When a Ga atom (bonded to 4 O; 2.76 Å from the defect) at interstitial H (charge -1; as H on metal; nearest metals Ga at 1.8 Å, In at 2.0 Å, Ga at 2.8 Å, Ga at 3.0 Å and Ga at 3.2 Å) in a-InGaZnO (In:Ga:Zn = 2:3:1) is calculated with r2SCAN meta-GGA (remark: such values missed their lab check; a learned potential made the glass; usually not the lowest form at this charge), the ⁷¹Ga quadrupole coupling C_Q (eQV_zz/h) is 18.9 MHz and the electric field gradient asymmetry parameter is 0.63. When a Ga atom (bonded to 4 O; to 5 O without the defect; 2.40 Å from the defect) at an O vacancy (charge +2; the missing O was bonded to 1 In, 2 Ga and 1 Zn; nearest metals In at 2.2 Å, Ga at 2.2 Å, Ga at 2.4 Å, Zn at 3.1 Å and Ga at 3.2 Å) in a-InGaZnO (In:Ga:Zn = 4:2:3) is calculated with HSE06 on r2SCAN geometries (remark: such values missed their lab check; a learned potential made the glass; the structure isn't a minimum in HSE06), the ⁷¹Ga quadrupole coupling C_Q (eQV_zz/h) is 21.7 MHz. We ran HSE06 on r2SCAN geometries on a Ga atom (bonded to 4 O; 2.54 Å from the defect) at an O vacancy holding two H (charge +2; as one H on metal and a hydroxyl; the missing O was bonded to 3 In and 1 Ga; nearest metals In at 2.1 Å, In at 2.2 Å, Ga at 2.3 Å, In at 2.4 Å and Ga at 3.4 Å) in am-InGaZnO₄ (remark: such values missed their lab check; a learned potential made the glass; the sign means little, as η is near 1) and found that its ⁷¹Ga quadrupole coupling C_Q (eQV_zz/h) is 21.8 MHz. When a Ga atom (bonded to 5 O at 1.84 to 2.11 Å) in a-InGaZnO (In:Ga:Zn = 1:3:2) (quenched structure 2, no defects) is calculated with r2SCAN meta-GGA (remark: such values missed their lab check; a learned potential made the glass; the sign means little, as η is near 1), the ⁷¹Ga quadrupole coupling C_Q (eQV_zz/h) is 17.6 MHz and the electric field gradient asymmetry parameter is 0.96. We ran LAK on r2SCAN geometries on a Ga atom (bonded to 4 O; 3.08 Å from the defect) at an O vacancy (charge +2; the missing O was bonded to 1 Ga and 3 Zn; nearest metals Zn at 2.2 Å, Zn at 2.4 Å, Ga at 2.4 Å, Zn at 2.6 Å and Ga at 3.1 Å) in a-InGaZnO (In:Ga:Zn = 1:1:4) (remark: such values missed their lab check; a learned potential made the glass) and found that its ⁷¹Ga quadrupole coupling C_Q (eQV_zz/h) is 31.5 MHz. When a Ga atom (neighbours O at 1.90, 1.90, 1.97 and 2.09 Å; H at 1.56 Å; nearest metal Ga at 2.92 Å; 1.56 Å from the defect) at interstitial H (charge -1; as H on metal; nearest metals Ga at 1.6 Å, Ga at 2.5 Å, Ga at 2.8 Å, Ga at 3.0 Å and Ga at 3.3 Å) in amorphous Ga-Zn mixed oxide with a molar Ga-to-Zn ratio of 5:1 is calculated with HSE06 on r2SCAN geometries (remark: such values missed their lab check; a learned potential made the glass; usually not the lowest form at this charge), the ⁷¹Ga quadrupole coupling C_Q (eQV_zz/h) is -28.2 MHz and the electric field gradient asymmetry parameter is 0.65. When a Ga atom (bonded to 4 O at 1.81 to 1.89 Å) in amorphous In-Ga mixed oxide with a molar In-to-Ga ratio of 2:1 (quenched structure 2, no defects) is calculated with LAK on r2SCAN geometries (remark: such values missed their lab check; a learned potential made the glass), the ⁷¹Ga quadrupole coupling C_Q (eQV_zz/h) is -16.4 MHz. When a Ga atom (bonded to 4 O; 3.31 Å from the defect) at an O vacancy (charge 0; the missing O was bonded to 4 Zn; nearest metals Zn at 1.4 Å, Zn at 1.9 Å, Zn at 1.9 Å, Ga at 3.3 Å and Zn at 3.5 Å) in amorphous Ga-Zn mixed oxide with a molar Ga-to-Zn ratio of 1:5 is calculated with LAK on r2SCAN geometries (remark: such values missed their lab check; a learned potential made the glass; the sign means little, as η is near 1), the ⁷¹Ga quadrupole coupling C_Q (eQV_zz/h) is -16.9 MHz. When a Ga atom (bonded to 4 O; 2.91 Å from the defect) at an O vacancy (charge +2; the missing O was bonded to 1 In, 1 Ga and 2 Zn; nearest metals In at 2.2 Å, Zn at 2.6 Å, Zn at 2.8 Å, Ga at 2.9 Å and Zn at 3.0 Å) in amorphous In-Ga-Zn oxide (In:Ga:Zn = 5:1:6) is calculated with HSE06 on r2SCAN geometries (remark: such values missed their lab check; a learned potential made the glass; the structure isn't a minimum in HSE06), the ⁷¹Ga quadrupole coupling C_Q (eQV_zz/h) is 20.3 MHz. When a Ga atom (neighbours O at 1.83, 1.88 and 1.95 Å; H at 1.57 and 1.98 Å; nearest metal Zn at 3.02 Å; 1.57 Å from the defect) at an O vacancy holding two H (charge 0; as two H on metals; the missing O was bonded to 3 Ga; nearest metals Ga at 1.8 Å, Ga at 2.0 Å, Ga at 2.4 Å, Ga at 2.8 Å and Zn at 3.2 Å) in a-InGaZnO (In:Ga:Zn = 1:4:1) is calculated with r2SCAN meta-GGA (remark: such values missed their lab check; a learned potential made the glass), the ⁷¹Ga quadrupole coupling C_Q (eQV_zz/h) is -19.5 MHz and the electric field gradient asymmetry parameter is 0.80. When a Ga atom (bonded to 4 O at 1.80 to 1.89 Å) in a-InGaZnO (In:Ga:Zn = 1:1:2) (quenched structure 2, no defects) is calculated with LAK on r2SCAN geometries (remark: such values missed their lab check; a learned potential made the glass), the ⁷¹Ga quadrupole coupling C_Q (eQV_zz/h) is -14.0 MHz. When a Ga atom (bonded to 4 O; 3.59 Å from the defect) at an O vacancy holding one H (charge -1; as H on metal; the missing O was bonded to 3 Ga; nearest metals Ga at 1.1 Å, Ga at 1.6 Å, Ga at 2.5 Å, Ga at 3.1 Å and Ga at 3.4 Å) in am-Ga₂O₃ is calculated with r2SCAN meta-GGA (remark: such values missed their lab check; a learned potential made the glass; metals trap two of the electrons, and in HSE06 such forms are almost never as stable as charge +1), the ⁷¹Ga quadrupole coupling C_Q (eQV_zz/h) is 16.6 MHz and the electric field gradient asymmetry parameter is 0.45. When a Ga atom (bonded to 5 O at 1.93 to 1.99 Å) in a-InGaZnO (In:Ga:Zn = 4:1:1) (quenched structure 1, no defects) is calculated with HSE06 on r2SCAN geometries (remark: such values missed their lab check; a learned potential made the glass), the ⁷¹Ga quadrupole coupling C_Q (eQV_zz/h) is 17.4 MHz. We ran r2SCAN meta-GGA on a Ga atom (bonded to 4 O; 2.82 Å from the defect) at interstitial H (charge +1; as a hydroxyl; nearest metals Ga at 2.4 Å, Ga at 2.5 Å, In at 2.7 Å, Ga at 2.8 Å and Ga at 3.0 Å) in amorphous In-Ga mixed oxide with a molar In-to-Ga ratio of 1:5 (remark: such values missed their lab check; a learned potential made the glass) and found that its ⁷¹Ga quadrupole coupling C_Q (eQV_zz/h) is 19.7 MHz and its electric field gradient asymmetry parameter is 0.56. When a Ga atom (bonded to 4 O; 2.83 Å from the defect) at an O vacancy (charge +2; the missing O was bonded to 3 Ga; nearest metals Ga at 2.5 Å, Ga at 2.6 Å, Ga at 2.8 Å, Zn at 3.5 Å and Ga at 3.6 Å) in a-InGaZnO (In:Ga:Zn = 1:2:1) is calculated with HSE06 on r2SCAN geometries (remark: such values missed their lab check; a learned potential made the glass; includes a lasting rearrangement of the glass), the ⁷¹Ga quadrupole coupling C_Q (eQV_zz/h) is 34.6 MHz. We ran r2SCAN meta-GGA on a Ga atom (bonded to 3 O; to 4 O without the defect; 1.84 Å from the defect) at an O vacancy (charge 0; the missing O was bonded to 2 Ga and 2 Zn; nearest metals Zn at 1.7 Å, Ga at 1.8 Å, Ga at 1.8 Å, Zn at 2.6 Å and Zn at 3.1 Å) in amorphous Ga-Zn mixed oxide with a molar Ga-to-Zn ratio of 1:1 (remark: such values missed their lab check; a learned potential made the glass) and found that its ⁷¹Ga quadrupole coupling C_Q (eQV_zz/h) is 29.6 MHz and its electric field gradient asymmetry parameter is 0.75. We ran LAK on r2SCAN geometries on a Ga atom (bonded to 4 O at 1.82 to 1.87 Å) (the lower in coupling of 2 such) in amorphous In-Ga-Zn oxide (In:Ga:Zn = 3:1:2) (defect-free, quenched sample 1) (remark: such values missed their lab check; a learned potential made the glass) and found that its ⁷¹Ga quadrupole coupling C_Q (eQV_zz/h) is 10.1 MHz. We ran r2SCAN with semicore states on a Ga atom (bonded to 5 O at 1.85 to 2.24 Å) in a-InGaZnO (In:Ga:Zn = 3:2:1) (quenched structure 2, no defects) (remark: such values missed their lab check; a learned potential made the glass) and found that its ⁷¹Ga quadrupole coupling C_Q (eQV_zz/h) is -15.2 MHz. We ran HSE06 on r2SCAN geometries on a Ga atom (bonded to 4 O; 3.69 Å from the defect) at interstitial H (charge -1; as a hydroxyl; nearest metals Ga at 2.4 Å, Ga at 2.5 Å, In at 2.7 Å, Ga at 2.8 Å and In at 3.0 Å) in amorphous In-Ga oxide (In:Ga = 3:1) (remark: such values missed their lab check; a learned potential made the glass; it may ionize in a larger cell; metals trap two of the electrons, and in HSE06 such forms are almost never as stable as charge +1; includes a lasting rearrangement of the glass; the sign means little, as η is near 1) and found that its ⁷¹Ga quadrupole coupling C_Q (eQV_zz/h) is -19.5 MHz. When a Ga atom (neighbours O at 1.90, 1.91, 1.95 and 1.97 Å; H at 1.67 Å; nearest metal Zn at 2.88 Å; 1.67 Å from the defect) at interstitial H (charge -1; as H on metal; nearest metals Ga at 1.7 Å, Zn at 1.7 Å, In at 3.0 Å, Ga at 3.0 Å and In at 3.2 Å) in a-InGaZnO (In:Ga:Zn = 2:2:1) is calculated with r2SCAN meta-GGA (remark: such values missed their lab check; a learned potential made the glass; usually not the lowest form at this charge; includes a lasting rearrangement of the glass; the sign means little, as η is near 1), the ⁷¹Ga quadrupole coupling C_Q (eQV_zz/h) is -13.7 MHz and the electric field gradient asymmetry parameter is 0.99. We ran HSE06 on r2SCAN geometries on a Ga atom (with a share of the trapped electrons; neighbours O at 1.84, 1.89 and 2.01 Å; nearest metal Ga at 2.42 Å; 2.49 Å from the defect) at an O vacancy holding one H (charge -1; as H on metal; the missing O was bonded to 3 Ga; nearest metals Ga at 1.8 Å, Ga at 2.4 Å, Ga at 2.5 Å, Ga at 2.6 Å and Zn at 3.0 Å) in amorphous Ga-Zn mixed oxide with a molar Ga-to-Zn ratio of 2:1 (remark: such values missed their lab check; a learned potential made the glass; metals trap two of the electrons, and in HSE06 such forms are almost never as stable as charge +1) and found that its ⁷¹Ga quadrupole coupling C_Q (eQV_zz/h) is -32.5 MHz and its electric field gradient asymmetry parameter is 0.64. When a Ga atom (bonded to 5 O at 1.85 to 2.14 Å) in amorphous In-Ga mixed oxide with a molar In-to-Ga ratio of 1:1 (quenched structure 4, no defects) is calculated with LAK on r2SCAN geometries (remark: such values missed their lab check; a learned potential made the glass), the ⁷¹Ga quadrupole coupling C_Q (eQV_zz/h) is -15.0 MHz.